DFT results

At the DFT (r2SCAN) level, an In atom (bonded to 5 O; to 6 O without the defect; 3.75 Å from the defect) at an O vacancy holding two H (charge +2; as one H on metal and a hydroxyl; the missing O was bonded to 2 In and 1 Zn; nearest metals Zn at 1.9 Å, In at 2.3 Å, In at 2.5 Å, Zn at 2.7 Å and In at 3.4 Å) in amorphous In-Zn oxide (In:Zn = 5:1) (remark: not checked against measurements; a learned potential made the glass; without the cell's charged background, about 0.2 eV higher per unit of positive charge; with the core hole its sign may differ) shows an initial-state In 1s binding-energy shift (relative to its element's mean in the defect-free film) of -0.05 eV and an initial-state In 1s binding-energy shift (relative to the same atom without the defect) of 0.12 eV.

According to DFT (r2SCAN), an In atom (with a share of the trapped electrons; neighbours O at 2.11, 2.15, 2.24 and 2.38 Å; nearest metal In at 3.15 Å; 2.01 Å from the defect) at an O vacancy (charge 0; the missing O was bonded to 4 In; nearest metals In at 2.0 Å, In at 2.1 Å, In at 2.3 Å, In at 2.8 Å and In at 3.4 Å) in glassy In₂O₃ (remark: not checked against measurements; a learned potential made the glass; the structure isn't a minimum in HSE06; it may ionize in a larger cell; with the core hole its sign may differ) has an initial-state In 1s binding-energy shift (relative to its element's mean in the defect-free film) of 0.68 eV and an initial-state In 1s binding-energy shift (relative to the same atom without the defect) of 0.89 eV.